Task: estimate the r2SCAN on r2SCAN+rVV10 geometries result for a surface F atom (bonded to Hf, and to Al of the adsorbate; 0.1 Å above the adsorbate-free surface's top heavy atom) beside intact adsorbed AlMe3 on fluorinated monoclinic HfO2(-111), with 18.3 F per nm² (coverage 0.76 per nm²) (remark: the surface is metastable, as it has a lower form; partly dissociated, with a bond stretched by over 18%; at best metastable, as a reacted form is lower; a bond of the surface opens).
Answer: Bader charge of F (ground state) -0.81 e and Bader charge of F (with the core hole, counting its charge) -0.04 e

Q: What does harmonic transition-state theory on optB88-vdW//rev-vdW-DF2 give for ZrBr4* + AlCl2* → AlBrCl2* + ZrBr3* over Al-terminated ZrAl3(110) in the D0_23 structure (remark: the same calculation in rev-vdW-DF2 missed its lab check on barriers)?
A: The log10 of the forward rate constant in s⁻¹ (200 °C, per site at unit coverages) is 5.4, the log10 of the forward rate constant in s⁻¹ (300 °C, per site at unit coverages) is 6.6, the log10 of the forward rate constant in s⁻¹ (400 °C, per site at unit coverages) is 7.5 and the log10 of the backward rate constant in s⁻¹ (300 °C, per site at unit coverages) is 9.9.

Task: estimate the r2SCAN+rVV10//rev-vdW-DF2 result for the reaction AlCl3* → AlCl2* + Cl* on Al-terminated θ-CuAl2(001) precovered with 2.2 hfac per nm² (1.83 nm² cell, hfac: hexafluoroacetylacetonate) (remark: the same calculation in rev-vdW-DF2 missed its lab check on clean surfaces' barriers; the surface itself rearranges; counts from the reactant's rearranged layer; the search may have missed a lower arrangement of the layer; the clean surface's cell may differ in width).
Answer: energy of the transition state less that on the clean surface, both relative to the gas 0.56 eV

Task: estimate the r2SCAN on HSE06 geometries result for a complex of Mg substituting for Zr and a H interstitial defect in monoclinic ZrO$_2$ (charge 0, spin 1/2, about C1 symmetry, nucleus: Mg with 6 O at 2.05 to 2.35 Å and 1 H at 2.12 Å, part of the defect, 2.56 Å from the atom with the most spin) (remark: this charge is never the stable one).
Answer: quadrupole coupling eQVzz/h of ²⁵Mg -4.89 MHz and net spin on the atom (in its Voronoi cell) 0.001 electrons

Q: What does r²SCAN give for a F interstitial defect in cubic ZrC [Fm-3m] (lowest-energy site, F kicks out C and occupies its site, F coordinated by 6 Zr and 1 C, host C displaced off-lattice, F referenced to gas-phase F$_2$) (remark: not checked against measurements)?
A: The solution energy (without zero-point energy) is -0.91 eV and the solution energy (with zero-point energy) is -0.89 eV.

Q: What does HSE06 on r2SCAN+rVV10 geometries give for polar orthorhombic (Pca21) Hf$_{0.5}$Zr$_{0.5}$O$_2$ with Tb on 18.8% of the cation sites and compensating vacancies on 4.69% of the O sites (fully relaxed, one Hf$_{13}$Zr$_{13}$Tb$_6$O$_{61}$ SQS, lowest unconstrained polarization switching pathway found for 32 f.u.) (remark: not checked against measurements; the polar phase is strongly distorted; a more distorted form of the stress-free polar phase is lower)?
A: The switching barrier is 63.7 meV per formula unit.

Q: What does LDA give for bilayer WSSe along the AbA BcB → AbA CaC sliding path (bottom layer S-W-Se, top layer Se-W-S, read upward) (under a normal load of 4 GPa, stacking sequence read from the bottom, uppercase = anion) (remark: not checked against measurements)?
A: The lattice constant (fixed at the lone layer's) is 3.191 Å, the change in the electrostatic potential step (vacuum above minus below) is 187.9 mV, the switchable 2D polarization (half the magnitude of the change in the vertical dipole per area) is 0.832 pC/m, the sliding barrier is 42.97 meV per unit cell, the sliding barrier per area is 4.873 meV/Å² and the peak interlayer shear stress is 1335 MPa.

Task: estimate the ωB97M-V//ωB97X-D3(BJ) result for the gas-phase dissociation Pt(CO)3(SMe2) → Pt(CO)2(SMe2) + CO (remark: not checked against measurements).
Answer: bond dissociation energy at 0 K 0.64 eV

Task: estimate the r²SCAN result for a Zn atom (bonded to 4 O; 3.04 Å from the defect) at interstitial H (charge -1; as H on metal; nearest metals Zn at 1.6 Å, Zn at 1.8 Å, Zn at 3.0 Å, Zn at 3.0 Å and Zn at 3.2 Å) in amorphous Ga-Zn oxide (Ga:Zn = 1:5) (remark: such values missed their lab check; a learned potential made the glass; usually not the lowest form at this charge).
Answer: quadrupole coupling C_Q of ⁶⁷Zn 32.7 MHz and field-gradient asymmetry η 0.53

Task: estimate the TASK result for an In vacancy near the interface of Al$_2$O$_3$ on In-terminated InP(001) (depth 1.2 Å into InP from interface 1 (top cation-terminated InP(001)/Al$_2$O$_3$ interface), bonded to 2 O and 2 P) (remark: one site in one model; the defect moves or rebonds away from this site; includes a wider rearrangement of the stack; not converged with the cell's size; a charge may be bound only by the small cell; the same calculation in HSE06 missed its lab check).
Answer: transition level above valence band of InP (+3/+1) 0.10 eV

Q: What does HSE06 on r2SCAN geometries give for an O atom (bonded to 2 In and 1 Ga; 2.86 Å from the defect) at interstitial H (charge +1; as a hydroxyl; nearest metals Ga at 2.4 Å, In at 2.6 Å, Ga at 2.8 Å, Ga at 2.9 Å and In at 3.0 Å) in a-In-Ga-O (cation ratio In:Ga = 2:1) (remark: such values missed their lab check; a learned potential made the glass)?
A: The quadrupole coupling C_Q of ¹⁷O is 5.13 MHz.

Task: estimate the r2SCAN+rVV10 result for the reaction N2H4(g) → NH2* + NH2* (dissociative adsorption; NH2 goes to the Al atom and NH2 to the N atom) at two bonded surface atoms (bare Al and bare N) on bare AlN(10-10) (1.23 nm² slab cell) (remark: this method missed its lab check on barriers; a lower path may exist; a spin crossing wasn't calculated; one fragment hasn't reached its own site; other bonds change too).
Answer: reverse barrier 1.25 eV

Task: estimate the r2SCAN ΔSCF on r2SCAN+rVV10 geometries result for an O atom (in C2F3O2; bonded to C, and to In of the surface; one of 2 alike) of the adsorbed product of the step OH* + CF3COOH → O2CCF3* + H2O on OH-terminated bixbyite In$_2$O$_3$(111) with a bridging OH density of 3.4 nm⁻² (at a coverage of 0.56/nm²) (remark: not checked against measurements; the product may have lower forms).
Answer: core-level O 1s binding-energy shift (relative to O bonded to C in gaseous CF3COOH) -2.75 eV, initial-state part of the O 1s shift (relative to O bonded to C in gaseous CF3COOH) -0.92 eV and final-state (screening) part of the O 1s shift (relative to O bonded to C in gaseous CF3COOH) -1.83 eV

Q: What does PBEsol ΔSCF on r2SCAN+rVV10 geometries give for a C atom (in C5H7O2; bonded to O and 2 C; one of 2 alike) of reacted acetylacetone (enol) (split into C5H7O2 (on Zn) and H (on O)) on ZnO(10-10) (wurtzite), fluorinated, 11.9 F per square nanometre (at a coverage of 0.75/nm²) (remark: not checked against measurements; the surface is metastable, as it has a lower form; other products may be lower)?
A: The core-level C 1s binding-energy shift (relative to C bonded to O and 2 C in gaseous Hacac, C-O 1.25 Å, C-C 1.43 to 1.50 Å) is 0.05 eV.

Q: What does r2SCAN+rVV10 with PBEsol's Born charges and ε∞ give for P-substituted anatase TiO$_2$ with 4 of the Ti atoms replaced and 1 removed in every 12 formula units (lowest-energy configuration found, relaxed to zero stress, space group P1, parent anatase axes with a ≤ b, single domain at 0 K and constant strain) (remark: this method missed its lab check; the anatase cell is partly reconstructed)?
A: The lowest principal static permittivity is 15.6, the middle principal static permittivity is 19.4 and the highest principal static permittivity is 26.9.

Q: What does HISS give for N on O's site near the interface of amorphous HfO2 on amorphous InGa3Zn2O8 (0.1 Å into the amorphous InGa3Zn2O8 from interface 1, at a site bonded to 2 Hf + 1 In) (remark: one site in one model; includes a wider rearrangement of the stack; not converged with the cell's size; its depth differs with its charge; the same calculation in HSE06 missed its lab check)?
A: The effective correlation energy U (charge +2) is 0.55 eV, the effective correlation energy U (charge +1) is -0.60 eV and the effective correlation energy U (charge 0) is -0.68 eV.

Q: What does r²SCAN give for cubic Mo$_3$Si [Pm-3n] (Cr$_3$Si-type crystal, [010] shear loading on (001), cell otherwise free to relax) (remark: past the first instability in r2SCAN)?
A: The distance between the Mo-Si neighbours that the load stretches most (at 31.5% shear strain) is 3.299 Å, the distance between the Mo-Si neighbours that the load stretches most (at 35% shear strain) is 3.372 Å, the distance between the Mo-Si neighbours that the load stretches most (at 38.5% shear strain) is 3.438 Å and the distance between the Mo-Si neighbours that the load stretches most (at 42% shear strain) is 3.484 Å.

Q: What does PBEsol on r2SCAN geometries give for Al diffusing by the vacancy mechanism in hexagonal HfB$_2$ [P6/mmm] (replacing hafnium, with a hafnium-site vacancy as its partner) (remark: not checked against measurements; may not be converged with the cell's size)?
A: The solute-vacancy binding energy (positive if they attract) is -0.02 eV.

Q: What does PBE0-D3(BJ)//ωB97X-D3(BJ) give for the gas-phase abstraction Al(CH3)3 + NH2 → Al(CH2)(CH3)2 + NH3 (remark: the same calculation in ωB97M-V missed its lab check on activation energies; the saddle lies below the separated products)?
A: The activation enthalpy at 298 K (from separated reactants, doublet path) is -47.1 kJ/mol.

Q: What does harmonic transition-state theory on optB88-vdW//rev-vdW-DF2 give for scission of surface-bound Rh(CH$_2$CHCH$_2$)$_3$ into surface-bound Rh(CH$_2$CHCH$_2$)$_2$ and CH$_2$CHCH$_2$ on Rh(211) predosed with O to 7.9 atoms/nm² (simulation cell of 1.78 nm² in the surface plane) (remark: the same calculation in rev-vdW-DF2 missed its lab check on clean surfaces' barriers; may be too fast, as any rise to the separated fragments isn't counted)?
A: The log10 of the forward rate constant in s⁻¹ (200 °C) is 11.0, the log10 of the forward rate constant in s⁻¹ (300 °C) is 11.4, the log10 of the forward rate constant in s⁻¹ (400 °C) is 11.8 and the log10 of the reaction probability per collision from the gas (300 °C, if the layer doesn't block it) is 0.0.

Task: estimate the HSE result for a Si DB backed by three C atoms near the 4H-SiC(0001)/Al$_2$O$_3$ interface (0.9 Å into the 4H-SiC from interface 1, the Si face, (0001), of 4H-SiC against Al2O3, total charge 0, reaction: Si-H + H′2 → Si-H′ + HH′) (remark: one path at one site in one model; this method missed its lab check).
Answer: energy of the initial state relative to the neutral passivated site alone and H2 in the gas 1.20 eV, energy of the transition state relative to the neutral passivated site alone and H2 in the gas 3.07 eV and energy of the final state relative to the neutral passivated site alone and H2 in the gas 1.20 eV

Q: What does r²SCAN give for a complex of a substitutional Bi dopant and a substitutional S dopant in Ge-I (using measured cell parameters, net charge -1) (remark: such values missed their lab check; one k-point can split like atoms by about 0.3 eV)?
A: The initial-state Ge 2p binding-energy shift from the perfect crystal (mean over 2 atoms 4.2 Å from the defect's centre) is -0.47 eV, the initial-state Ge 2p binding-energy shift from the perfect crystal (mean over 2 atoms 4.3 Å from the defect's centre) is -0.23 eV, the initial-state Ge 2p binding-energy shift from the perfect crystal (mean over 2 atoms 4.7 Å from the defect's centre) is -0.28 eV and the initial-state Ge 2p binding-energy shift from the perfect crystal (mean over 3 atoms 4.9 Å from the defect's centre) is -0.15 eV.

Task: estimate the LAK on r2SCAN geometries result for an O atom (bonded to 2 Ga and 1 Zn at 1.83 to 1.94 Å) in a-Ga-Zn-O (cation ratio Ga:Zn = 2:1) (melt-quench model no. 6, without defects) (remark: such values missed their lab check; a learned potential made the glass).
Answer: quadrupole coupling C_Q of ¹⁷O 5.23 MHz

Q: What does RPBE//rev-vdW-DF2 give for SiH$_4$(ads) on CoSi$_2$(111) (Si-term., 1.8 PF$_3$/nm² preadsorbed) (simulation cell of 1.12 nm² in the surface plane) (remark: the same calculation in rev-vdW-DF2 missed its lab check on clean surfaces)?
A: The adsorption energy (negative if bound) is 0.12 eV and the change in adsorption energy from the clean surface (positive if weaker) is 0.02 eV.